| crystal | system | functional | remark | log10 of the high-pressure-limit rate constant (cm³ molecule⁻¹ s⁻¹) at 100 °C | log10 of the high-pressure-limit rate constant (cm³ molecule⁻¹ s⁻¹) at 200 °C | log10 of the high-pressure-limit rate constant (cm³ molecule⁻¹ s⁻¹) at 300 °C | log10 of the high-pressure-limit rate constant (cm³ molecule⁻¹ s⁻¹) at 400 °C |
|---|---|---|---|---|---|---|---|
| gas-phase reaction Ru(EtCp)(dmpd) + C6H5OH → Ru(OC6H5)(EtCp) + Hdmpd | second reactant: a molecular model of a phenolic hydroxyl; surface modeled: an oxidised carbon mask, or a resist; Hdmpd: 2,4-dimethyl-1,3-pentadiene, dmpd: 2,4-dimethylpentadienyl | transition-state theory with Eckart tunneling on r2SCAN-D4//ωB97X-D3(BJ) | not checked against measurements; part of the path wasn't followed, so the barrier may be higher | -26.5 | -22.6 | -20.5 | -19.7 |